Simulation summary

K5Br4Cl in R-3m, #166 by r²SCAN+rVV10 => ΔE_f -2.04 eV atom⁻¹